Calculations on ordered RuPSe0.5S0.5 (P-1) (P-1 order with 57% unlike pairs) with DFT-HSE06 yield an energy relative to the P-1 order with 36% unlike pairs of 5.144 meV/atom.